Formula & Space group & Method & Result & measured \\
\hline
VO(AsO$_{4}$) (vanadyl arsenate) & P4/n, No. 85 & r2SCAN+U & ρ 4.08 g/cm^3; ΔE vs. competing phases 6 meV/atom & - \\
Na$_{2}$MgSc$_{4}$Si$_{8}$O$_{24}$ & C2/m, No. 12 & DFT-r2SCAN & ρ 3.03 g/cm^3; ΔE vs. competing phases 33 meV/atom; cohesive energy 6.40 eV per atom & - \\
CsK2Ag3P2 & R-3m & r2SCAN+rVV10 & ρ 4.60 g/cm^3; ΔE vs. competing phases -23 meV/atom; cohesive energy 2.82 eV per atom & - \\
Hf$_{6}$Ga$_{2}$O & Fm$\bar{3}$m, No. 225 & DFT-r2SCAN & ρ 12.44 g/cm^3; ΔE vs. competing phases 173 meV/atom; cohesive energy 5.97 eV per atom & - \\
NiSc4N3 & P4mm & DFT (LDA) & ρ 4.89 g/cm^3; ΔE vs. competing phases 43 meV/atom; N(E$_{F}$) 0.21 per eV per atom & - \\
SnS (tin monosulfide) & P2$_{1}$3, No. 198 & r2SCAN+rVV10 & ρ 4.71 g/cm^3; ΔE vs. competing phases 52 meV/atom; cohesive energy 3.74 eV per atom & SnS (Pnma): cohesive energy 682 kJ/mol (heats of formation); SnS (orthorhombic, Pnma): density 5.08 g/cm³ \\
La$_{6}$MgIn & Fm$\bar{3}$m, No. 225 & DFT-r2SCAN & ρ 6.08 g/cm^3; ΔE vs. competing phases 28 meV/atom; cohesive energy 3.67 eV per atom; N(E$_{F}$) 1.23 per eV per atom & - \\
K$_{3}$MgBiCN$_{2}$ & P3m1, No. 156 & r2SCAN+rVV10 & ρ 3.30 g/cm^3; ΔE vs. competing phases 114 meV/atom; cohesive energy 3.59 eV per atom & - \\